M06-SX predicts that K$_{4}$HClBr$_{2}$ in P2/m (+1.5% biaxial strain in the (001) plane) has a computed direct band gap of 5.151 eV.

PBEsol gives PbBa$_{2}$GeO$_{6}$ in P2$_{1}$ (remark: without LO-TO splitting) an ω$_{max}$(Γ) of 758 cm-1.

r²SCAN gives two-layer pseudowollastonite (CaSiO$_{3}$) (remark: without LO-TO splitting) an ω$_{max}$(Γ) of 1172 cm-1.

PET-OMat-S (machine-learned potential) gives La2YFe2RuSi6 in C2/m a Hill-averaged shear modulus G$_{H}$ of 44.77 GPa, a Hill-averaged Young's modulus of 118.5 GPa, an ω$_{max}$(Γ) of the simulation cell of 393.4 cm-1, a mixing enthalpy with respect to C2/m La$_{2}$YFe$_{3}$Si$_{6}$ and C2/m La$_{2}$YRu$_{3}$Si$_{6}$ of -1.362 meV/atom, a Poisson's ratio (Voigt–Reuss–Hill average) of 0.323 and a polycrystalline longitudinal sound velocity of 5.472 km/s.

PET-MAD-S 1.6+D3(BJ) (machine-learned potential) predicts that KCaI2Br in P1 (+1% biaxial strain in the (001) plane) has an E$_{strained}$ − E$_{unstrained}$ of 0.541 meV/atom and an avg. in-plane stress (+ = tension) of 0.180 GPa.

WC gives AcCsF$_{4}$ in P4/mmm a computed direct band gap of 6.476 eV.

r²SCAN predicts that Ru$_{2}$PbO$_{6}$ in P-31m has a lowest zone-center optical phonon frequency (negative if imaginary) of 50.73 cm-1.

SevenNet-0 (machine-learned potential) predicts that AlPtTa in F-43m (-2.4% uniaxial strain along [110]) has a V/N of 19 Å³/atom.

PBEsol gives Na$_{4}$KF$_{5}$ in R-3m (remark: without LO-TO splitting) an ω$_{max}$(Γ) of 370 cm-1.

TASK predicts that ZnBaO$_{2}$ in Cmcm (-1.5% biaxial strain in the (001) plane, other dimensions held) has a computed direct band gap of 3.952 eV.

PBEsol predicts that In$_{5}$P$_{4}$Sb in Imm2 (-1.2% biaxial strain in the (100) plane) has a V/N of 27 Å³/atom.

TASK predicts that AlInCu$_{2}$Se$_{4}$ in I-4 has a computed band gap of 1.2 eV.

r²SCAN predicts that Mg2TaPt3 in P4/mmm has an E$_{form}$ of -0.8 eV/atom.

PET-OMAD-S (machine-learned potential) gives AlAg$_{2}$Sc$_{3}$ in P-3m1 (remark: without LO-TO splitting) an ω$_{max}$(Γ) of 292 cm-1.

r²SCAN gives AgYSSe in Cmm2 a lowest zone-center optical phonon frequency (negative if imaginary) of 34.59 cm-1, a relative permittivity ε$_{r}$ (electronic contribution, averaged over directions) of 7.456 and a n$_{∞}$ (orientational average) of 2.731.

r²SCAN predicts that Cs3O4F in I4/mmm (on the lattice of Rb3O4F) has an average nearest-neighbour interatomic distance of 2.048 Å and a mean first-shell distance ⟨R⟩ for the Cs site of 2.933 Å.